Calculated properties

According to GGA-PBEsol, the band of the symmetric Si-O stretch of O bonded to two Si (mixed with the skeletal bend at Si bonded to C, Cl and two O; the higher in wavenumber of 2 such; 3 modes per cell) at the reacting site after the step O-H* + O-Si(nPr)Cl2* → (O)2Si(nPr)Cl* + HCl (earlier: Si(nPr)Cl3 binds at O-H and loses Cl as HCl) on amorphous SiO2 with 4.1 OH per nm² (1.5 nm² cell) (remark: not checked against measurements; one small patch, and a learned potential made the glass; the product may have lower forms; less sure, as it couples to atoms that were held) has an infrared intensity (per cell, field normal to the surface) of 8.1 km/mol.